1. bare amorphous HfO2, reaction Ru(tmm)(CO)3 → Ru(tmm)(CO)2* + CO (Ru(tmm)(CO)3 = tricarbonyl(trimethylenemethane)ruthenium) at a full inhibitor layer of aniline (bound by aniline → C6H6N* + H*; 1.7 per nm²), 1.19 nm² cell: r2SCAN+rVV10 (remark: not checked against measurements; one patch of a glass that a learned potential made) reaction energy to the adsorbed products, relative to the separated reactants 0.54 eV, energy of the separated products relative to the separated reactants 0.66 eV